We ran DFT-LDA on TiO2-II in Pbcn, no. 60 ((100) biaxial strain, ε_∥ = +2%, ε_⊥ = 0) and found that its mean distance to the closest neighbouring atom is 1.879 angstrom, its d_min(O–first shell) is 1.879 angstrom and its longest center-to-vertex distance in the O coordination polyhedron is 2.090 angstrom.
We ran DFT (PBEsol) on Ga2Hg2Mn in Fmmm, no. 69 (fixed MnHg2Sn2 cell) and found that its mean distance to the closest neighbouring atom is 2.613 angstrom and its mean distance d_avg of the 2 nearest atoms from the Ga site is 2.549 angstrom.